Calculated properties

[r²SCAN+rVV10] Ag(111)/BaMg2P2(0001) stack (remark: this method failed a lab check: work of separation): separation work = 1.10 J m-2